Calculations on a vacuum-separated ZrO₂ (101) slab containing 8 cation planes and constructed from the non-centrosymmetric orthorhombic structure (space group Pca2_1) (polarization along c, HF adsorbed on both sides, 1 per side per 37 Å² surface cell) with r²SCAN+rVV10 (remark: not checked against measurements; it may have no barrier to the lower form; only metastable) yield a mean cation Bader charge QB in cation layer 1 from the positively polarised surface of 2.66 e, a mean cation Bader charge QB in cation layer 2 from the positively polarised surface of 2.67 e, a mean cation Bader charge QB in cation layer 3 from the positively polarised surface of 2.69 e, a mean cation Bader charge QB in cation layer 4 from the positively polarised surface of 2.68 e, a mean cation Bader charge QB in cation layer 5 from the positively polarised surface of 2.68 e and a mean cation Bader charge QB in cation layer 6 from the positively polarised surface of 2.68 e.